With r2SCAN+D3(BJ)-ATM, we obtain for a neutral scandium vacancy in ordered Sc0.4Al0.6N (Imm2) (50-atom cell) a calculated maximum bandgap in the neighbourhood of the Fermi energy of 1.636 eV and a calculated electronic gap between occupied and empty levels of 0.798 eV.

With PET-MAD-S 1.6+D3(BJ) (machine-learned potential), we obtain for Hf3S2Se2Te2 (C2) a volume of 26.4 A^3/atom.

Calculations on V substituting for In in chalcopyrite AgInSe2 (I-42d) (1 in 8) with DFT-HSE06 yield a calculated maximum bandgap in the neighbourhood of the Fermi energy of 1.269 eV, a calculated electronic gap between occupied and empty levels of 1.269 eV, a total spin moment per cell of 2 Bohr magnetons and a maximum atom-resolved spin moment of 1.913 Bohr magnetons. When undoped AgInSe2 (chalcopyrite, I-42d) is measured, the band gap is 1.24 eV (direct).

Calculations on BiAu3Mg2 (P4/mmm) with MS1 yield a DOS near E_F (about ±0.4 eV) of 0.363 states/eV per atom.

Calculations on Ti4NiZn (P4/mmm) with DFT-HSE06 yield a DOS near E_F (about ±0.2 eV) of 0.500 states/eV per atom.

With DFT-r2SCAN, we obtain for a neutral zinc vacancy (next to 4 Pt and 4 Zn) in Zn5Pt5La2 (Pmmm) (24-atom cell, from the pure elements) a formation energy of 1.34 eV.

With r2SCAN+rVV10, we obtain for Mo4S2TeSe5 (Pm) (remark: doubtful) an electron effective mass of 0.69 m₀.

With HSE03, we obtain for the (10-10) PdRhIr surface (P-3m1) (4.7 Å film) a DOS near E_F (about ±0.2 eV) of 1.074 states/eV per atom.

Calculations on ordered WS1.5Te0.5 (P2/m) with rVV10 yield an incompressibility of 53 GPa.

Calculations on the (0 0 1) Ag3Au2Pd2 surface (C2/m) (12.5 Å film) with DFT-r2SCAN yield a calculated E_gap of 0.00 eV.

Calculations on a neutral silicon vacancy (site 2 of 3) in NiPt3Ca2Si4 (P-4m2) (30-atom cell, from the pure elements) with DFT-PBEsol yield a formation energy of 1.59 eV.

Calculations on a neutral aluminum vacancy (3-fold site) in Al3LuC3 (P63/mmc) (56-atom cell) with HSE12 (remark: doubtful: a hybrid seldom loses a moment, so this one has probably kept a false state from its start) yield a calculated maximum bandgap in the neighbourhood of the Fermi energy of 0.882 eV, a calculated electronic gap between occupied and empty levels of 0.000 eV, a total spin moment per cell of 0.000 Bohr magnetons and a maximum atom-resolved spin moment of 0.002 Bohr magnetons.

With DFT-HSE06, we obtain for a neutral aluminum-on-platinum antisite in Al4Ni3Pt (I4/mmm) (32-atom cell, from the pure elements) (remark: doubtful: it includes the strain energy of another functional's geometry) a formation energy of 2.60 eV.

Calculations on Hg2CdPbSe4 (I-42m) with MACE-MPA-0 (machine-learned potential) yield a formation energy from the elements of -0.34 eV atom⁻¹.

Calculations on Pb substituting for Si in Ti5Si2Bi (Fmmm) (1 in 8) with TM yield a DOS near E_F (about ±0.4 eV) of 0.989 states/eV per atom.

Calculations on the (1 1 0) CaPSe3 surface (P21/c) (9.0 Å film) with PET-OMAD-S (machine-learned potential) yield a surface energy σ of 0.49 J/m^2.